Simulation summary

compound; symmetry; system; lab value; theory; remark; formation energy [eV per atom]
Y4Al2SnPbSi4; P-1; -; -; MACE-MPA-0 (machine-learned potential); -; -0.5
ordered In0.8Al0.2P0.4As0.6; R3m; -; -; PET-OMat-S (machine-learned potential); -; -0.3
ordered CrSe0.5Te0.5; P4mm; -; -; SevenNet-0 (machine-learned potential); doubtful: it includes the strain energy of another functional's geometry; -0.2
RbLi2Au3; P-3m1; -; -; r²SCAN+SOC; -; -0.4
W3ZrGeSi4; Cm; -; -; GGA-PBE; doubtful: it includes the strain energy of another functional's geometry; -0.1
Mg2SnZnO4; P4/mmm; -; -; RPBE; -; -1.6
HfSiO4; I41md; -; HfSiO4 (hafnon (zircon structure), I41/amd): formation enthalpy -2050.6 kJ/mol (298 K, drop solution calorimetry); GGA-PBE; doubtful: it includes the strain energy of another functional's geometry; -2.9
Ca4PAsI2; C2/m; -; -; GGA-PBE; -; -1.5
ordered Ge0.5Si0.5O2; C2; -; -; GGA-PBEsol; -; -2.3
HfSe2; P63/mmc; 2D sheet, 1 layer; -; GGA-PBE; doubtful: it includes the strain energy of another functional's geometry; -1.2
CsLaNF; R3m; -; -; RPBE; -; -1.9
Au2InGa2; P63/mmc; -; -; GGA-PBEsol; -; -0.3
Bi2SbGaTe6; Cm; 2D sheet, 1 layer; -; rev-vdW-DF2; -; -0.1
HfGeO4; Pc; -; -; GGA-PBE; -; -2.6
ordered W0.25Mo0.75STe; Pm; -; -; r²SCAN; doubtful: it includes the strain energy of another functional's geometry; -0.4
LaGe2TaO8; I-4m2; -; -; MACE-MPA-0 (machine-learned potential); -; -2.5
Ga2AsBi; P3m1; -; -; GGA-PBE; -; -0.1
CdGa2S4; Ama2; -; -; DFT-LDA; doubtful: it includes the strain energy of another functional's geometry; -0.7
sulvanite-type Cu3TaSe4; -; -; -; PET-OMat-S (machine-learned potential); -; -0.5
TiTaSi4; F222; -; -; GGA-PBE; doubtful: it includes the strain energy of another functional's geometry; -0.5
1T-TiSe2; P-3m1; -; -; r²SCAN; doubtful: it includes the strain energy of another functional's geometry; -1.3
ordered FeTe1.5Se0.5; Pm; -; -; rSCAN; doubtful: it includes the strain energy of another functional's geometry; -0.1
ScInO3; R-3; -; -; DFT-LDA; -; -2.9
Cd3Se2Te; P3m1; -; -; GGA-PBEsol; -; -0.5